First-principles data

Al(C$_2$H$_5$)$_2$F adsorbed on the Al-terminated Al$_3$Ta(110) surface | rev-vdW-DF2 | shortest Al_ads–Al_surf distance 2.62 angstrom | nearest-neighbour Al_ads–Ta_surf distance 2.82 angstrom | nearest-neighbour C_ads–Al_surf distance 2.19 angstrom | nearest-neighbour F_ads–Al_surf distance 1.88 angstrom | largest Al-C bond length inside the adsorbate 2.26 angstrom | internal C-C bond length of the adsorbate 1.53 angstrom
Al(C2H5)2Cl adsorbed on Al-terminated RuAl(100) | rev-vdW-DF2 | shortest Al_ads–Al_surf distance 2.57 angstrom | nearest-neighbour Al_ads–Ru_surf distance 2.58 angstrom | nearest-neighbour C_ads–Al_surf distance 2.25 angstrom | nearest-neighbour Cl_ads–Al_surf distance 2.40 angstrom | largest Al-C bond length inside the adsorbate 2.18 angstrom | internal C-C bond length of the adsorbate 1.53 angstrom
AlH3(N(CH3)3) adsorbed on Al/Sc-terminated Al3Sc(111) precovered with 6.9 Cl per nm², 1.16 nm² cell | rev-vdW-DF2 (remark: an adsorbed state may be short-lived; it may split as it lands) | shortest Al_ads–Al_surf distance 2.74 angstrom | nearest-neighbour Al_ads–Sc_surf distance 3.00 angstrom | nearest-neighbour H_ads–Al_surf distance 1.79 angstrom | nearest-neighbour H_ads–Sc_surf distance 1.94 angstrom | Al-N bond length of the adsorbed species 2.07 angstrom | C-N bond length of the adsorbed species 1.49 angstrom
Al(N(CH3)2)Cl adsorbed on Al-terminated θ-CuAl2(001) | rev-vdW-DF2 | shortest Al_ads–Al_surf distance 2.59 angstrom | nearest-neighbour N_ads–Al_surf distance 2.00 angstrom | Al-N bond length of the adsorbed species 1.97 angstrom | C-N bond length of the adsorbed species 1.49 angstrom | Al-Cl bond length of the adsorbed species 2.15 angstrom
Al(N(CH3)2)3 adsorbed on Al-terminated γ-TiAl(110) | rev-vdW-DF2 | shortest Al_ads–Al_surf distance 2.83 angstrom | nearest-neighbour Al_ads–Ti_surf distance 2.94 angstrom | nearest-neighbour N_ads–Al_surf distance 2.01 angstrom | largest Al-N bond length inside the adsorbate 2.04 angstrom | largest C-N bond length inside the adsorbate 1.48 angstrom